DFT results

| compound | symmetry | case | theory | result |
|---|---|---|---|---|
| Ag3Pt13 | Amm2, No. 38 | - | AM05 | DOS near E_F (about ±0.4 eV) 1.251 states/eV per atom |
| TaSn2S4Se2 | P1 | neutral Sn vacancy (next to 3 S and 3 Se), 36-atom cell | HSE06+D3(BJ) | DOS near E_F (about ±0.4 eV) 0.031 states/eV per atom |
| Co5Fe7Pd2 | P4/mmm, No. 123 | iridium-for-cobalt substitution (13-fold site), dopant: Ir, 20% | PBEsol | DOS near E_F (about ±0.4 eV) 0.937 states/eV per atom; spin polarisation of the electronic states near the Fermi level -42.79 %; net spin magnetization integrated over the cell 26.94 μ_B; largest local magnetic moment (spin contribution) 2.868 μ_B |
| Al6Cu7 | R-3m, No. 166 | - | r2SCAN | DOS near E_F (about ±0.4 eV) 0.272 states/eV per atom |
| C5OZr6 | C2/m, No. 12 | boron-for-carbon substitution (site 1 of 3), 1 of 20 replaced | r2SCAN+SOC | DOS near E_F (about ±0.4 eV) 0.201 states/eV per atom |
| ordered Ta0.5Nb0.5WCo6 | Pmm2, No. 25 | - | r2SCAN+rVV10 | DOS near E_F (about ±0.4 eV) 0.591 states/eV per atom; spin polarisation of the electronic states near the Fermi level -24.48 %; largest local magnetic moment (spin contribution) 0.709 μ_B |
| ordered CaPd2Sn0.5Si1.5 | P-4m2, No. 115 | arsenic-for-tin substitution, 1 of 4 replaced | HSE12 | DOS near E_F (about ±0.4 eV) 0.356 states/eV per atom |
| GaPd14V | P4/mmm, No. 123 | - | HSE06 | DOS near E_F (about ±0.4 eV) 0.715 states/eV per atom |
| PdTa4V4 | Cm, No. 8 | - | AM05 | DOS near E_F (about ±0.4 eV) 1.047 states/eV per atom |
| Au3In4 | C2/m | neutral In vacancy (10-fold site), 28-atom cell | r2SCAN+SOC | DOS near E_F (about ±0.4 eV) 0.354 states/eV per atom |
| CLaSi2V2 | P4/mmm, No. 123 | neutral vacancy on the carbon sublattice, supercell size: 24 atoms | HSEsol | DOS near E_F (about ±0.4 eV) 0.416 states/eV per atom |
| Pd8Pt2Sn | P-1, No. 2 | neutral antisite tin on the platinum sublattice, supercell size: 33 atoms | SOGGA11 | DOS near E_F (about ±0.4 eV) 1.028 states/eV per atom |
| Ta3Mo2 | P4/mmm | neutral O interstitial, 40-atom cell | r2SCAN | DOS near E_F (about ±0.4 eV) 0.730 states/eV per atom |
| Al3Fe2Si | Fd-3m, No. 227 | gold-for-iron substitution, 1 of 8 replaced | AM05+SOC | DOS near E_F (about ±0.4 eV) 0.562 states/eV per atom; net spin magnetization integrated over the cell 1.551 μ_B; largest local magnetic moment (spin contribution) 0.335 μ_B; maximum absolute m_orb over all atomic sites 0.010 μ_B |
| Al4Cu3InNi2 | Cm, No. 8 | - | PBEsol | DOS near E_F (about ±0.4 eV) 0.299 states/eV per atom; ΔH_mix relative to Ni2Cu3Al5 (Cm) and Ni2Cu3In5 (Cm) 47.53 meV per atom |
| ordered Mg1.5Cd1.5La4Ge | I4/mmm, No. 139 | - | PBEsol | DOS near E_F (about ±0.4 eV) 0.960 states/eV per atom; ΔH_mix relative to Mg3La4Ge (P4/mmm) and Cd3La4Ge (P4/mmm) 4.159 meV per atom |
| CoHf2V3 | R-3m, No. 166 | neutral antisite hafnium on the vanadium sublattice, supercell size: 24 atoms | rev-vdW-DF2 | DOS near E_F (about ±0.4 eV) 1.039 states/eV per atom |
| Nb3NiS6 | P6322, No. 182 | manganese-for-nickel substitution, 1 of 4 replaced | r2SCAN | DOS near E_F (about ±0.4 eV) 0.392 states/eV per atom; spin polarisation of the electronic states near the Fermi level 17.31 %; net spin magnetization integrated over the cell 9.252 μ_B; largest local magnetic moment (spin contribution) 4.270 μ_B |
| BaSr2Fe3O9 | P-3m1 | - | r2SCAN+rVV10 | DOS near E_F (about ±0.4 eV) 0.161 states/eV per atom; spin polarisation of the electronic states near the Fermi level 21.95 %; largest local magnetic moment (spin contribution) 3.354 μ_B |
| AgPS | Pnma, No. 62 | - | LDA | DOS near E_F (about ±0.4 eV) 0.079 states/eV per atom |
| La5Ru2Zn | Fmmm, No. 69 | hafnium-for-lanthanum substitution (3-fold site), 1 of 20 replaced | r2SCAN | DOS near E_F (about ±0.4 eV) 0.914 states/eV per atom |
| Ir3Pt | I4/mmm, No. 139 | - | TM | DOS near E_F (about ±0.4 eV) 1.098 states/eV per atom |
| CuNiRhZn | F-43m, No. 216 | - | AM05 | DOS near E_F (about ±0.4 eV) 1.323 states/eV per atom |
| TaW5Mo | Fmm2 | V substituting for W (site 1 of 5), 10% V | r2SCAN | DOS near E_F (about ±0.4 eV) 0.456 states/eV per atom |
| AuNi6Zn5 | P2/m, No. 10 | neutral vacancy on the zinc sublattice (next to 8 Ni and 4 Zn), supercell size: 24 atoms | r2SCAN | DOS near E_F (about ±0.4 eV) 0.602 states/eV per atom |
| In2SnGeGa2Te6 | Amm2 | - | HISS | DOS near E_F (about ±0.4 eV) 0.314 states/eV per atom; ΔH_mix relative to InGeGaTe3 (I4mm) and InSnGaTe3 (I4mm) 4.718 meV per atom |
| AlMoNTi | P63mc, No. 186 | - | HSE06 | DOS near E_F (about ±0.4 eV) 0.448 states/eV per atom |
| La2NiPt3Si4 | C222, No. 21 | - | r2SCAN+SOC | DOS near E_F (about ±0.4 eV) 0.509 states/eV per atom |
| AgCuPt2Sc4 | R-3m, No. 166 | neutral antisite scandium on the platinum sublattice, supercell size: 32 atoms | r2SCAN | DOS near E_F (about ±0.4 eV) 0.712 states/eV per atom |
| Ba4GeP | P4/mmm | As substituting for P, 1 in 4 | PBEsol | DOS near E_F (about ±0.4 eV) 0.643 states/eV per atom |
| CoFeInZr | F-43m, No. 216 | tantalum-for-zirconium substitution, dopant: Ta, 25% | LDA | DOS near E_F (about ±0.4 eV) 0.712 states/eV per atom |
| Ir3Mg2Zn3 | Amm2, No. 38 | silver-for-iridium substitution (site 2 of 2), 1 of 9 replaced | vdW-DF2 | DOS near E_F (about ±0.4 eV) 0.365 states/eV per atom |